DFT results

Compound, System, Theory, Remark, ¹¹⁵In isotropic hyperfine coupling constant [MHz], Smallest-magnitude principal value of the ¹¹⁵In hyperfine tensor [MHz], ¹¹⁵In hyperfine coupling tensor principal component (intermediate in magnitude) [MHz], A_max(¹¹⁵In) (hyperfine principal value of largest magnitude) [MHz]
amorphous InGaZnO_x (In/Ga/Zn molar ratio 3/1/1), "In atom (neighbours O at 2.04, 2.19, 2.20 and 2.26 Å; nearest metal Ga at 3.02 Å; 2.04 Å from the defect) at an O vacancy (charge +1; the missing O was bonded to 2 In and 1 Ga; nearest metals Ga at 1.8 Å, In at 2.0 Å, In at 2.9 Å, In at 3.3 Å and Zn at 3.3 Å)", HSE06 on r2SCAN geometries, not checked against measurements; a learned potential made the glass; this method's Ga and In couplings were 30 to 70% too small in two measured radicals; the isotropic part lacks core polarization; this form is never the stable one in HSE06, 2191, 2136, 2137, 2301
InGaZnO4 in a low-density amorphous state at 5.53 g/cm³, "In atom (neighbours O at 2.04, 2.04, 2.07, 2.25 and 2.33 Å; nearest metal In at 3.08 Å; 3.67 Å from the defect) at an O vacancy (charge +1; the missing O was bonded to 2 In and 1 Ga; nearest metals Ga at 1.3 Å, In at 1.9 Å, In at 2.7 Å, Ga at 3.3 Å and Zn at 3.6 Å)", LAK on r2SCAN geometries, not checked against measurements; a learned potential made the glass; the isotropic part lacks core polarization; this form is never the stable one in HSE06, 126, 123, 123, 133
amorphous InGaZnO_x (In/Ga/Zn molar ratio 2/3/1), "In atom (neighbours O at 2.08, 2.09, 2.10 and 2.18 Å; nearest metal Ga at 2.96 Å; 1.67 Å from the defect) with the most spin in its sphere at an O vacancy holding one H (charge 0; as H on metal; the missing O was bonded to 2 In and 2 Ga; nearest metals In at 1.7 Å, Zn at 1.8 Å, Ga at 2.2 Å, Ga at 3.2 Å and Ga at 3.6 Å)", r²SCAN, not checked against measurements; a learned potential made the glass; it may ionize in a larger cell; this method's Ga and In couplings were 30 to 70% too small in two measured radicals; the isotropic part lacks core polarization; this form is never the stable one in HSE06, 1650, 1578, 1587, 1785
amorphous InGaZnO_x (In/Ga/Zn molar ratio 1/1/2), "In atom (neighbours O at 2.09, 2.14, 2.14, 2.14, 2.27 and 2.59 Å; nearest metal In at 3.03 Å; 3.8 Å from the defect) at an O vacancy (charge +1; the missing O was bonded to 1 In, 1 Ga and 2 Zn; nearest metals Zn at 1.8 Å, Zn at 2.1 Å, In at 2.1 Å, Ga at 2.4 Å and Zn at 3.5 Å)", LAK on r2SCAN geometries, not checked against measurements; a learned potential made the glass; it may ionize in a larger cell; the isotropic part lacks core polarization; this form is never the stable one in HSE06, 70.0, 69.0, 70.0, 71.0
amorphous In-Zn oxide (In:Zn = 1:1), "In atom (neighbours O at 2.11, 2.15, 2.26, 2.31 and 2.38 Å; nearest metal Zn at 2.92 Å; 5.19 Å from the defect) with the most spin in its sphere at an O vacancy holding one H (charge 0; as H on metal; the missing O was bonded to 2 In and 2 Zn; nearest metals In at 2.0 Å, Zn at 2.1 Å, In at 2.2 Å, Zn at 2.3 Å and Zn at 3.0 Å)", LAK on r2SCAN geometries, not checked against measurements; a learned potential made the glass; it may ionize in a larger cell; the isotropic part lacks core polarization; this form is never the stable one in HSE06, 1907, 1830, 1835, 2056
amorphous InGaZnO_x (In/Ga/Zn molar ratio 1/2/1), "In atom (neighbours O at 2.08, 2.12, 2.12, 2.18 and 2.23 Å; nearest metal Ga at 2.92 Å; 4.0 Å from the defect) at an O vacancy (charge +1; the missing O was bonded to 1 In, 1 Ga and 1 Zn; nearest metals In at 1.9 Å, Zn at 2.0 Å, Ga at 2.6 Å, Ga at 3.7 Å and Ga at 3.9 Å)", r²SCAN, not checked against measurements; a learned potential made the glass; this method's Ga and In couplings were 30 to 70% too small in two measured radicals; the isotropic part lacks core polarization; this form is never the stable one in HSE06, 21.9, 21.2, 21.4, 23.3
amorphous In-Zn oxide (In:Zn = 2:1), "In atom (neighbours O at 2.08, 2.13, 2.13, 2.18, 2.25 and 2.49 Å; nearest metal Zn at 3.09 Å; 5.25 Å from the defect) at an O vacancy (charge +1; the missing O was bonded to 1 In and 2 Zn; nearest metals Zn at 1.8 Å, In at 2.1 Å, Zn at 2.5 Å, In at 3.5 Å and In at 3.5 Å)", LAK on r2SCAN geometries, not checked against measurements; a learned potential made the glass; the isotropic part lacks core polarization; this form is never the stable one in HSE06, 30.1, 28.7, 28.8, 32.8
amorphous InGaO_x (In/Ga = 1/2), "In atom (neighbours O at 2.10, 2.11, 2.12, 2.14 and 2.15 Å; nearest metal Ga at 2.93 Å; 4.26 Å from the defect) at an O vacancy holding two H (charge +1; as two H on metals; the missing O was bonded to 1 In and 2 Ga; nearest metals Ga at 1.8 Å, In at 2.4 Å, In at 3.1 Å, Ga at 3.3 Å and Ga at 3.4 Å)", r²SCAN, a learned potential made the glass; this method's Ga and In couplings were 30 to 70% too small in two measured radicals; the isotropic part lacks core polarization; this form is never the stable one in HSE06, 20.9, 19.2, 19.4, 24.1